Computed values

compound; space group; method; result; experiment
trigonal Ag2TeO2; P321, no. 150; r²SCAN+rVV10; "density 6.28 g cm⁻³; energy relative to the most stable decomposition products 222 meV atom⁻¹; cohesive energy of the solid 3.36 eV per atom"; -
monoclinic Y2Cr2S5; P21, no. 4; r²SCAN+rVV10; "density 4.14 g cm⁻³; energy relative to the most stable decomposition products 31 meV atom⁻¹; cohesive energy of the solid 5.23 eV per atom"; -
orthorhombic SrCaTi2O6; Cmcm, no. 63; DFT-r2SCAN; "density 4.59 g cm⁻³; energy relative to the most stable decomposition products 15 meV atom⁻¹; cohesive energy of the solid 6.46 eV per atom"; -
Pd3Te2; R32; DFT-r2SCAN; "density 8.86 g cm⁻³; energy relative to the most stable decomposition products -65 meV atom⁻¹; cohesive energy of the solid 3.77 eV per atom; density of states at the Fermi energy 0.34 per eV per atom"; Pd3Te2 (Rh3Te2 type, Cmcm): density 9.87 g/cm³ (X-ray density, X-ray diffraction)
orthorhombic Sr2TiSiO6; P212121, no. 19; r²SCAN+rVV10; "density 4.33 g cm⁻³; energy relative to the most stable decomposition products 50 meV atom⁻¹; cohesive energy of the solid 6.44 eV per atom"; -
rhombohedral P4S10; R3c, no. 161; r²SCAN+rVV10; "density 1.94 g cm⁻³; energy relative to the most stable decomposition products 17 meV atom⁻¹; cohesive energy of the solid 3.40 eV per atom"; P4S10 (P-1): density 2.09 g/cm³ (290 K)
Ni2SiO4; P63mc; r²SCAN+U; "density 5.12 g cm⁻³; energy relative to the most stable decomposition products 25 meV atom⁻¹"; Ni2SiO4 (olivine, Pnma): density 4.923 g/cm³ (298 K, X-ray)
SnSe3; P1; r²SCAN+rVV10; "density 5.49 g cm⁻³; energy relative to the most stable decomposition products 24 meV atom⁻¹; cohesive energy of the solid 3.20 eV per atom"; -